First-principles data

LDA+U predicts that a (001)-oriented surface of potassium permanganate (space group Pnma) (7.4 Å thick layer) (remark: doubtful: it includes the strain energy of another functional's geometry) has a surface energy γ of 0.24 J/m^2. DFT-LDA gives neutral indium on the bismuth site (site 2 of 2) in In12SnBi3 (space group P4/mmm) (32-atom simulation cell) (remark: doubtful) a density of electronic states g(E) within roughly 0.4 eV on either side of the Fermi level of 0.455 states/eV per atom. PET-OMAD-S (machine-learned potential) gives Si substituting for Bi in Na2Li2CaBi2 (space group R-3m) (1 in 8) a substitution energy E_sub of 1.86 eV. DFT (r2SCAN) gives BaSrSn2Zn2Sb4 (space group Cm) a density of electronic states g(E) within roughly 0.4 eV on either side of the Fermi level of 0.123 states/eV per atom and an enthalpy of mixing ΔH_mix from the Cmc21 end members BaSnZnSb2 and SrSnZnSb2 of 3.541 meV/atom. HISS+SOC predicts that the (100) surface of LaSc2Al2 (space group P4/mbm) (8.5 Å film) has a density of electronic states g(E) within roughly 0.2 eV on either side of the Fermi level of 0.684 states/eV per atom. HISS predicts that a (11-20)-oriented surface of SrLaZn2Si2 (space group P-3m1) (6.3 Å thick layer) (remark: doubtful: it includes the strain energy of another functional's geometry) has a surface energy γ of 1.23 J/m^2. DFT (r2SCAN) predicts that Mg3InLa2PtLi (space group Cm) has a mean interatomic distance between magnesium and its 12 nearest neighbouring atoms of 3.259 Å and a mean interatomic distance between indium and its 12 nearest neighbouring atoms of 3.237 Å. rev-vdW-DF2 gives Pb substituting for In (site 4 of 6) in In2PSb (space group Pm) (1 in 12) a calculated energy of the lowest unoccupied state relative to the highest occupied state of 0.000 eV.